DFT results

## periclase (MgO), Ga-F pair (Ga_Mg–F_O), charge +1, spin 1/2, about C4v symmetry, nucleus: Mg with 1 F at 1.95 Å and 5 O at 1.99 to 2.10 Å, 4.49 Å from the atom with the most spin
PBEsol on HSE06 geometries results
remark: this charge is never the stable one; the isotropic part lacks core polarization
²⁵Mg isotropic hyperfine coupling constant: -3.73 MHz
anisotropic ²⁵Mg hyperfine coupling constant b (A∥ = a + 2b): -0.19 MHz